Computed values

| crystal | space group | case | functional | result |
|---|---|---|---|---|
| Ti2CuAl | P21/m, No. 11 | - | r²SCAN | DOS within ~0.2 eV of E_F 0.687 states/eV per atom |
| Ag6Sn | R-3m, No. 166 | - | LAK | DOS within ~0.2 eV of E_F 0.251 states/eV per atom |
| CoAu2Ni2 | I4mm, No. 107 | using the CoPd2Ni2 cell parameters | r²SCAN | DOS within ~0.2 eV of E_F 0.781 states/eV per atom; spin polarization near the Fermi level -55.58 %; maximum local spin moment 1.949 Bohr magnetons |
| CaCuAl4Ge2 | R-3m, No. 166 | - | r²SCAN | DOS within ~0.2 eV of E_F 0.194 states/eV per atom |